hybrid DFT (HSE06) gives Li on Mg's site in MgO (space group Fm-3m) (charge 0, spin 1/2, about C4v symmetry, nucleus: Mg with 6 O at 2.01 to 2.21 Å, 2.21 Å from the atom with the most spin) (remark: HSE06, which gave the structure, may spread the hole too far) a ²⁵Mg quadrupolar coupling constant C_Q of 4.99 MHz, a η of 0.00, a site spin magnetisation (Voronoi-cell integration) of 0.004 electrons, a N_s↑ − N_s↓ in the atom's PAW sphere of -0.003 electrons and a d-projected spin magnetization within the atom's PAW sphere of 0.002 electrons.
r2SCAN on HSE06 geometries predicts that Mg substituting for Al complexed with Mg substituting for Al in theta-Al2O3 (charge +1, spin 3/2, on the Al site with 4 O at a mean 1.77 Å and the Al site with 6 O at a mean 1.93 Å, about C1 symmetry, nucleus: Mg with 4 O at 1.85 to 1.93 Å, part of the defect, 1.91 Å from the atom with the most spin) has a ²⁵Mg quadrupolar coupling constant C_Q of -10.8 MHz and a site spin magnetisation (Voronoi-cell integration) of -0.009 electrons.
DD-PBE0 on HSE06 geometries predicts that Ca substituting for Al complexed with Mg substituting for Al in AlN (charge +1, spin 3/2, about Cs symmetry, nucleus: Mg with 4 N at 1.98 to 2.11 Å, part of the defect, 2.11 Å from the atom with the most spin) (remark: a state with opposed spins is lower; the ground state is unsure) has a ²⁵Mg quadrupolar coupling constant C_Q of 14.4 MHz and a site spin magnetisation (Voronoi-cell integration) of 0.006 electrons.